Computed values

CaPd2Sn (#59), (0 0 1) surface, 10.6 Å thin film by PBEsol → electron work function 3.0 eV
Ba3SnN (#194), (11-20) surface, 15.1 Å thin film by HSE06 → electron work function 2.1 eV
Ta3WRu2, (101)-oriented slab, thickness ≈ 9 Å, indexed as {310} in the underlying cubic cell, Co substituted for the outermost Ru by HSE06 (remark: doubtful) → electron work function 4.5 eV
CN, (010) film, about 11 Å thick, with Ge for the outermost C by HISS (remark: doubtful: this k-mesh is coarse for a metal) → electron work function 5.0 eV
Sr6RhGa2 (#189), (10-10) surface, 15.3 Å thin film by r2SCAN → electron work function 2.4 eV
Pd5Sn, (110)-oriented slab, thickness ≈ 9 Å, indexed as {111} in the underlying cubic cell, Cu substituted for the outermost Pd by r2SCAN → electron work function 4.7 eV
Ni8P (#139), (1 0 1) surface, 9.4 Å thin film by HSE12s (remark: doubtful) → electron work function 4.1 eV
In5Sn6 (#12), (1 1 0) surface, 10.8 Å thin film by HSE06 (remark: doubtful: the cells may differ in a second way, such as a distortion that only some of them made, so their differences needn't come from the stated change) → electron work function 4.0 eV
Y5NiAu4 (#123), (1 1 0) surface, 9.9 Å thin film by HISS → electron work function 3.3 eV
VNi8 (#139), (1 0 1) surface, 9.4 Å thin film by r2SCAN (remark: doubtful) → electron work function 4.7 eV
Ru2Co3 (#12), (1 0 0) surface, 7.2 Å thin film by PBEsol → electron work function 4.9 eV
Ti2TaNb3 (#2), (0 1 0) surface, 16.0 Å thin film by SOGGA → electron work function 3.7 eV
SrMg2PtGe (I4mm), (100) surface, 6.6 Å film by optB88-vdW → electron work function 3.5 eV
Sr2HfBiO6 (#14), (0 1 0) surface, 6.0 Å thin film by HSE06 (remark: doubtful: a missing or small moment may come from starting with too little spin, or none) → electron work function 5.2 eV
AgCu2 (#139), (1 1 0) surface, 9.6 Å thin film by BEEF-vdW → electron work function 4.5 eV
elemental silver (Ag), (311)-oriented slab, thickness of about 10 Å, with substitution of the outermost Ag by Pd by r2SCAN → electron work function 4.8 eV